DFT results

Crystal & Space group & Case & Functional & Remark & Result \\
\hline
(101) Zn$_{4}$VTi surface & P4/mmm, #123 & film 10.6 angstroms in thickness & GGA-PBEsol & - & surface energy 1.92 J/m2 \\
HfCu2Al & P63/mmc & (10-10) surface, 7.2 Å film & r²SCAN & - & surface energy 2.42 J/m2 \\
GaPu$_{3}$ & Pm-3m, #221 & - & EV93 & not the ground state & net magnetic moment 4.25 μB/atom \\
(100) RbFr$_{4}$Br$_{5}$ surface & Immm, #71 & film 10.2 angstroms in thickness & r2SCAN+rVV10 & - & electron affinity 1.38 eV \\
GeSiCSn & Cm & In substituting for Ge (site 1 of 3), 1 in 6 & MACE-MPA-0 (machine-learned potential) & - & substitution energy 0.61 eV \\
Cu$_{5}$Ag$_{4}$ & - & (001) thin film, ~12 Å slab cut parallel to the {531} planes of the cubic parent structure & r²SCAN & - & calculated band gap 0.00 eV \\
Ba5Zn4Ga & P4/mmm & (110) surface, 11.3 Å film & LDA & - & work function 1.35 eV \\
NbW4 & C2/m & (100) surface, 6.5 Å film & HSE03 & - & calculated band gap 0.00 eV \\
Al$_{8}$PtNiCo$_{4}$Ru$_{2}$ & I4/mmm, #139 & - & r²SCAN & - & formation energy -0.67 eV/atom \\
(100) AlInSb$_{2}$ surface & P-4m2, #115 & film 20.2 angstroms in thickness & r2SCAN+SOC & doubtful: it includes the strain energy of another functional's geometry & surface energy 0.53 J/m2 \\
(11-20) Co$_{5}$Fe$_{3}$ surface & P3m1, #156 & film 6.1 angstroms in thickness & GGA-PBEsol & doubtful: the cells may differ in a second way, such as a distortion that only some of them made, so their differences needn't come from the stated change & net magnetic moment 2.06 μB/atom \\
RhTiAs & P31m, #157 & Mg at the Ti position (Mg$_{\mathrm{Ti}}$), substitution level 1/9 & r²SCAN & - & density of states within about 0.4 eV of the Fermi level 0.696 states/eV per atom \\
SrMg2F6 & P-31m & (11-20) surface, 10.5 Å film & HSEsol & - & calculated smallest direct gap 8.182 eV \\
Zn$_{7}$S$_{4}$Se$_{3}$ & Cm, #8 & neutral S interstitial (S$_{\mathrm{i}}$), 28-atom supercell, referenced to the pure elements & LDA & doubtful: it includes the strain energy of another functional's geometry & formation energy 1.22 eV \\
Hf2VN3 & P-3m1 & - & r2SCAN+SOC & doubtful & density of states within about 0.4 eV of the Fermi level 0.523 states/eV per atom \\
VY$_{2}$AsO$_{8}$ & I-4m2, #119 & - & GGA-PBEsol & - & shear modulus (Hill average) 54.10 GPa; Young's modulus (Hill average) 143.4 GPa; elastic constant C11 244.0 GPa; elastic constant C12 45.93 GPa; elastic constant C13 89.60 GPa; elastic constant C33 319.7 GPa \\
Al$_{2}$LaBaGe$_{2}$ & P-3m1, #164 & - & LDA & - & density of states within about 0.4 eV of the Fermi level 0.473 states/eV per atom \\
(001) La$_{3}$PSe$_{2}$ surface & Immm, #71 & film 12.8 angstroms in thickness & LDA & - & density of states within about 0.2 eV of the Fermi level 0.518 states/eV per atom \\
Heusler MnCo2Si & Fm-3m & Au substituting for Mn, 1 in 8 & PBEsol+DMFT & - & largest lasting moment of a d shell in the paramagnet 3.350 μB; largest instantaneous moment of a d shell 3.541 μB \\
TiCo2Al3 & P4/mmm & (110) surface, 9.9 Å film & HSE06 & doubtful: it includes the strain energy of another functional's geometry & surface energy 2.31 J/m2 \\
post-titanite CaGe$_{2}$O$_{5}$ & - & Zn at the Ge position (Zn$_{\mathrm{Ge}}$) (6-fold site), substitution level 1/8 & r2SCAN+D3(BJ) & - & net spin moment of the cell 2 μB; largest spin moment on one atom 0.403 μB \\
AlZn$_{5}$Ag$_{2}$ & I4/mmm, #139 & neutral vacancy on the Ag sublattice (V$_{\mathrm{Ag}}$), 32-atom supercell, referenced to the pure elements & r²SCAN & - & formation energy 0.25 eV \\
TiCu2 & Cmcm & - & MS-PBEl & - & density of states within about 0.4 eV of the Fermi level 0.543 states/eV per atom \\
Sr2In4O7N & Pma2 & middle pair & r²SCAN & doubtful: a label or description may not fit the structure that was computed & interaction energy of the pair (negative for attraction) 0.086 eV \\